| crystal | symmetry | case | functional | remark | result | experiment |
|---|---|---|---|---|---|---|
| MgAlBiTe | R3m, #160 | - | r²SCAN+rVV10 | - | net magnetic moment μ 0.00 μB/atom | - |
| zinc-blende GaN | F-43m | - | hybrid DFT (HSE06) | - | theoretical lowest direct bandgap 3.00 eV; density 6.11 g/cc; energy relative to competing phases 10 meV/atom | band gap = 3.23 eV (zincblende, 298 K), density = 6.095 g/cm³ (zincblende) |
| Li6Mg7Ni12Ta2O27 | P-3m1, #164 | - | r²SCAN+U | - | G-modulus 101 GPa; elastic modulus (E) 252 GPa | - |
| CaCoTi2O6 | P4_2/nmc, #137 | - | r²SCAN+U | - | atomic volume 10.5 A^3/atom | - |
| Al2SiSe | I-42d | - | hybrid DFT (HSE06) | - | theoretical energy gap 1.78 eV | - |
| Ge3SiO8 | Immm | - | hybrid DFT (HSE06) | - | theoretical lowest direct bandgap 4.47 eV; theoretical energy gap including spin-orbit interaction 4.47 eV | - |
| SrMg2N2 | P6_3/mmc, #194 | - | hybrid DFT (HSE06) | - | theoretical lowest direct bandgap 2.58 eV; density 3.84 g/cc; energy relative to competing phases 23 meV/atom | - |
| Si7S4 | I-42m, #121 | - | DFT (r2SCAN) | - | net magnetic moment μ 0.00 μB/atom | - |
| SrLa2Nb2WO12 | P2_1/c, #14 | - | DFT (r2SCAN) | - | G-modulus 31 GPa; elastic modulus (E) 85 GPa | - |
| TlPb2BiSe4 | R-3m, #166 | - | HSE06+D3 | - | net magnetic moment μ 0.00 μB/atom | - |
| Ag3VS4 | P-43m, #215 | - | r²SCAN+rVV10 | - | bulk modulus K 27 GPa | - |
| Ga3B19N16 | P-3m1, #164 | - | DFT (r2SCAN) | - | net magnetic moment μ 0.00 μB/atom | - |
| In3S4 | P3m1, #156 | - | isotropic Eliashberg theory in r²SCAN | - | r2SCAN superconducting transition temperature from isotropic Eliashberg theory 0.5 K | - |
| InSi2P(100) slab | P2_1, #4 | - | r²SCAN+rVV10 | - | valence band maximum below the vacuum level 5.25 eV | - |
| Li5Nb5WO18 | P1, #1 | - | G0W0@r²SCAN, before the exciton | - | theoretical fundamental gap from G0W0 without electron–hole interaction 5.97 eV | - |
| SiC | P-3m1 | - | HSE06 with spin-orbit coupling where it matters, at 300 K | - | HSE06 density-of-states hole mass m_dh 1.64 m₀ | - |
| Cu2Ta4O11 | P2_12_12_1, #19 | - | r²SCAN+U | - | bulk modulus K 190 GPa | - |
| Y6N5 | C2/m, #12 | - | anisotropic Eliashberg theory in r²SCAN | - | r2SCAN superconducting critical temperature from the anisotropic Eliashberg equations with any spin–orbit coupling (SOC) correction applied 0.0 K | - |
| Al17P6 | P-4m2, #115 | spin-orbit: if heavy | DFT (r2SCAN) | - | ρ(300 K) for 8 nm × 8 nm wire (r2SCAN, SOC-corrected where applicable) 29.3 micro-ohm cm; density × phonon-limited electrical resistivity at 300 K 57.8 μΩ cm g/cm³ | - |
| V2Mo2Fe2Si5 | Ibam, #72 | - | DFT (r2SCAN) | - | atomic volume 12.7 A^3/atom | - |
| CaWN2 | P2_1/m, #11 | - | r²SCAN, at 300 K with vibrations | - | mean atomic volume at T = 300 K (r²SCAN, lattice vibrations included) 11.65 A^3/atom | - |
| LaAlWO6 | P312 | - | hybrid DFT (HSE06) | - | net magnetic moment μ 0.00 μB/atom | - |
| KIO3 | R3c | - | DFT (r2SCAN) | without LO-TO splitting | highest phonon wavenumber at q = 0 (without LO–TO splitting) 795 1/cm | - |
| cubic double perovskite strontium aluminum tantalate | - | temperature: 300, grain: 20 | Boltzmann equation in r²SCAN | - | average lattice thermal conductivity at 300 K from the Boltzmann transport equation with r2SCAN 9.45 W m⁻¹ K⁻¹; r2SCAN BTE phonon thermal conductivity κ_ph in the direction of poorest heat conduction at 300 K 9.45 W m⁻¹ K⁻¹; κ_ph anisotropy ratio (max/min, 300 K, r2SCAN-BTE) 1.00; average frequency-normalised phonon linewidth at 300 K (Boltzmann transport, r2SCAN) 1.83 %; wave-like tunneling fraction of the lattice thermal conductivity at 300 K from the Boltzmann transport equation with r2SCAN 7.24 %; direction-averaged κ_L (r2SCAN, 300 K, 20 nm grains) 5.9 W m⁻¹ K⁻¹ | - |
| AgZn2GaTe4 | I-42m, #121 | temperature: 600, bands: hse06, carriers: holes, doping: 19 | AMSET without the carriers' screening of phonons (r²SCAN's bands fitted to HSE06's, with spin-orbit coupling) | - | μ_h (AMSET, 600 K) 43 cm2/V·s; hole mobility μ_h at 600 K along the second-highest-mobility axis (AMSET) 41 cm2/V·s; polar optical phonon (POP) fraction of intrinsic hole scattering at 600 K 92 %; polar optical phonon scattering rate of holes in the pure crystal at 600 K 72.2 per ps; hole mobility at p = 10¹⁹ cm⁻³ and 600 K (AMSET) 35 cm2/V·s; AMSET electrical conductivity at 600 K for a hole concentration of 10¹⁹ cm⁻³ 56 S/cm | - |
| pyrochlore La2Ir2O7 | - | double counting: following, bands: r2scan, kelvin: 600 | r²SCAN+DMFT at 600 K, paramagnetic, with an assumed rate for phonons | with mostly assumed scattering | electrical resistivity at 600 K from dynamical mean-field theory 421 micro-ohm cm | - |
| Y2Au6Cd | Immm, #71 | - | DFT (r2SCAN) | - | rms Fermi velocity 7.09 10⁵ m/s; plasma energy along the a direction 3.80 eV; plasma frequency for light polarized along b 4.83 eV; ħω_p,c 5.26 eV | - |
| LN-type zinc metastannate(0001) slab | - | - | DFT (r2SCAN) | may be polar | surface energy γ 1.56 J m⁻² | - |
| ordered AlAs0.2P0.8(510) slab | Cmc2_1, #36 | - | r²SCAN+rVV10 | - | valence band maximum below the vacuum level 5.84 eV | - |
| NaGaTe2 | I4/mcm, #140 | temperature: 300 | r²SCAN+rVV10 | - | lattice thermal conductivity along [001] at 300 K obtained by solving the BTE with r2SCAN force constants 2.09 W m⁻¹ K⁻¹ | - |
| RbTeO3(311) slab | Fm-3m, #225 | - | DFT (r2SCAN) | perhaps lowered by a distortion | surface energy γ 0.39 J m⁻² | - |
| NaBa2CoN2 | P4_2/mnm, #136 | - | DFT (r2SCAN) | - | net magnetic moment μ 0.33 μB/atom | - |